KVN$_2$ (I-42d, #122)
functional: DFT-PBE
energy of formation: -0.76 eV per atom

KAu$_2$Zn$_2$Ga (Cmmm, #65)
functional: DFT (r2SCAN)
energy of formation: -0.21 eV per atom

K$_3$AsS$_4$ (I-43m, #217)
functional: HSEsol
energy of formation: -0.96 eV per atom

Ca3MgSi2O8 (P21/c)
functional: hybrid DFT (HSE06)
energy of formation: -3.09 eV per atom
lab value: formation enthalpy = -4536.2 kJ/mol (merwinite, 298.15 K)

Ag$_3$PSe$_4$ (Pmn2$_1$, #31)
functional: r2SCAN+rVV10
energy of formation: -0.14 eV per atom

KMn3O6 (Cmcm)
functional: DFT-PBE
energy of formation: -1.74 eV per atom

Gd$_2$AlGe$_2$H (P4/mbm, #127)
functional: DFT (r2SCAN)
energy of formation: -0.61 eV per atom

CuNi$_4$O$_5$ (I4/m, #87)
functional: r2SCAN+U
energy of formation: -1.05 eV per atom

NaAl3Sb2Se2 (P-4m2)
functional: r2SCAN+rVV10
energy of formation: -0.65 eV per atom

alpha-TiNBr
functional: r2SCAN+rVV10
energy of formation: -1.64 eV per atom

La$_2$CuBr (R-3m, #166), no spin
functional: DFT (r2SCAN)
energy of formation: -0.82 eV per atom

PdBrCl (C2/m, #12)
functional: r2SCAN+rVV10
energy of formation: -0.52 eV per atom

Ca$_2$Pd$_3$Sb$_4$ (I4/mmm, #139)
functional: DFT (r2SCAN)
energy of formation: -0.77 eV per atom

Li$_2$ZrP$_2$ (P-3m1, #164)
functional: DFT-PBE
energy of formation: -0.97 eV per atom

(C4H4N2)(C2Cl2) (P-1)
functional: r2SCAN+D4
energy of formation: 0.20 eV per atom

Rb$_3$VF$_6$ (R-3m, #166)
functional: r2SCAN+U
energy of formation: -3.14 eV per atom